Computed values

Compound & Symmetry & System & Theory & Remark & Result \\
\hline
dysprosium nickel borocarbide & I4/mmm, No. 139 & - & r2SCAN & - & formation enthalpy -0.58 eV atom⁻¹ \\
MgGe2O5 & Pnma, No. 62 & - & r2SCAN & - & shear modulus 43 GPa; Young's modulus of elasticity 106 GPa \\
Cd2SeS & P3m1 & - & r2SCAN & - & bulk modulus B_0 55 GPa \\
InMoO3 & R3c, No. 161 & - & r2SCAN+U & - & shear modulus 69.4 GPa; Young's modulus of elasticity 185 GPa \\
ZnGaSbTe & Pmc2_1, No. 26 & - & r2SCAN & - & bulk modulus B_0 48 GPa \\
Ti4NbN5 & I4/m, No. 87 & - & r2SCAN & - & ρ_calc 6.04 g cm⁻³; ΔE vs. competing phases 39 meV atom⁻¹; crystal binding energy relative to isolated atoms 6.69 eV atom⁻¹; electronic DOS g(E_F) 0.35 per eV per atom \\
MgSi2C2 & P63/mmc & carriers: electrons, per-atom: 0.1 & r2SCAN & - & r2SCAN superconducting transition temperature at a doping of 0.1 electrons per atom 4.5 K; anisotropic T_c at a doping of 0.1 electrons per atom (r2SCAN) 5.1 K; r2SCAN electron-phonon coupling constant λ at a doping of 0.1 electrons per atom 0.47; Allen-Dynes logarithmic average frequency ω_ln for n-type doping of 0.1 carriers per atom, calculated with r2SCAN 44.4 meV \\
LiAl3H & P4/nmm, No. 129 & - & r2SCAN & - & current spin polarisation (positive for majority spin) 0.00 %; minimum plasma frequency over all directions 2.07 eV; largest principal value of the plasma frequency tensor 9.92 eV; ρλ product 9.4 10⁻¹⁶ Ω m²; best-axis ρλ product 6.5 10⁻¹⁶ Ω m²; highest ρλ among the transport axes 94.9 10⁻¹⁶ Ω m² \\
Pb4Sn2Sb2O13 & C222_1, No. 20 & temperature: 300 & HSE06 & - & highest principal lattice thermal conductivity at room temperature from the Peierls–Boltzmann equation with the HSE06 hybrid functional 1.07 W/mK; average lattice thermal conductivity without isotope scattering at room temperature from the Boltzmann transport equation using HSE06 1.05 W/mK; proportion of heat-carrying phonon scattering due to 4-phonon interactions at room temperature (Peierls-Boltzmann equation, HSE06 hybrid functional) 23.0 %; Λ_50 at room temperature (phonon BTE, HSE06) 1.0 nm; κ_L along a at room temperature (HSE06, BTE) 1.07 W/mK; lattice thermal conductivity κ_b at room temperature from HSE06 BTE calculations 1.01 W/mK \\
W3NiZn2C & Fd-3m, No. 227 & - & r2SCAN & - & atomic volume 12.5 Å^3/atom \\
BaPb2Co3Ge3O12 & P63 & - & r2SCAN+U & - & shear modulus 23 GPa; Young's modulus of elasticity 62 GPa \\
Ra2LuTaO6 & R-3m, No. 166 & - & PBE0 & without LO-TO splitting & top zone-centre optical mode 813 cm-1 \\
InGaSiSe2 & P3m1, No. 156 & - & HSE06 & - & calculated band gap E_g 1.36 eV \\
PdPtSe2 & Pmmm, No. 47 & - & HSE06 & - & calculated band gap E_g 0.08 eV \\
MgCoGe & P4/nmm & - & PBEsol & - & ρ_calc 5.73 g cm⁻³; ΔE vs. competing phases -67 meV atom⁻¹; electronic DOS g(E_F) 0.56 per eV per atom \\
Au3InO6 & R-3, No. 148 & - & Boltzmann equation in r2SCAN & - & Wigner coherence term as a fraction of the total lattice thermal conductivity at room temperature (r2SCAN, Boltzmann transport) 1.26 %; anisotropy factor κ_lat(max)/κ_lat(min) at room temperature from the BTE with the r2SCAN meta-GGA 2.88; lattice thermal conductivity along the least conductive direction at room temperature (BTE, r2SCAN) 9.92 W/mK; mean phonon Γ/ω at room temperature (r2SCAN BTE) 0.90 %; Tr(κ_L)/3 at room temperature from DFT (r2SCAN) and the Boltzmann transport equation 16.14 W/mK \\
ZnIn4ON4 & Cmc21 & - & r2SCAN+rVV10 & - & atomic volume 14.7 Å^3/atom \\
KBa3Ta4O12 & Im-3m, No. 229 & - & r2SCAN & - & formation enthalpy -3.12 eV atom⁻¹ \\
PaTe5 & Cmcm, No. 63 & - & vdW-DF-cx & - & atomic volume 30.4 Å^3/atom \\
Ca2Sn3O8 & R-3m & - & r2SCAN+rVV10 & - & shear modulus 56 GPa; Young's modulus of elasticity 145 GPa \\
Sr2PtInGaAs3 & P3m1, No. 156 & - & r2SCAN & - & atomic volume 25.7 Å^3/atom \\
Sc25Pt4Au21Sn21Sb4 & R3m, No. 160 & - & Slack's formula on r2SCAN+rVV10's elastic constants & - & lattice thermal conductivity estimated with the Slack equation at room temperature 1.6 W/mK \\
TbOCl & P4/nmm & - & HSE06 & 4f levels left out & calculated minimum direct energy gap 6.42 eV \\
SrSc4O6 & C2/m, No. 12 & - & r2SCAN & - & minimum principal-axis plasma energy ħω_p,min 0.17 eV; E_p,mid/E_p,max of the three principal plasma energies 0.90; solar absorptance of a flat surface 49 %; light transmittance τ_v of a layer of thickness 10 nm under daylight illumination 79 %; −Re(ε)/Im(ε) at a wavelength of 633 nm 0.35; 633 nm reflectivity 60 % \\
NiAs-type ScTe & P63/mmc & - & r2SCAN+rVV10 & - & photon-energy span of the hyperbolic band 0.00 eV; CIELAB chroma C*_ab 7; color coordinate L* 55; CIELAB a* 7; CIE b* -3; minimum principal-axis plasma energy ħω_p,min 2.76 eV \\
ScHfTiB6 & P-6m2 & - & r2SCAN+rVV10 & - & formation enthalpy -1.04 eV atom⁻¹ \\
La2Bi2Ti2O3 & I4/mmm, No. 139 & - & r2SCAN & - & maximum local magnetic moment 0.55 Bohr magnetons; volume magnetization μ_0M 0.00 T; absolute value of the spin polarization at E_F 0.00 %; ferromagnetic stabilization energy relative to the lowest competing magnetic order -37 meV per magnetic atom \\
AlBN2 & I-42d, No. 122 & - & DD-RSH-CAM & - & calculated band gap E_g 5.01 eV \\
BaMoF8 & P422, No. 89 & - & r2SCAN+rVV10 & - & net magnetic moment μ 0.00 Bohr magnetons per atom \\
zirconium difluoride & P6_3/mmc, No. 194 & - & HSE06+D3 & - & formation enthalpy -2.96 eV atom⁻¹ \\
Sc4SiTe3 & P2/c, No. 13 & - & r2SCAN with the coupling to phonons & - & electronic specific heat coefficient γ calculated with r2SCAN 10.81 mJ/(mol K²) \\
Sc19Zr8N26 & Fm-3m, No. 225 & - & r2SCAN, for the best-conducting or the mean polarisation & - & energy of the lowest-lying plasmon mode for the most conducting or the mean polarization 2.08 eV \\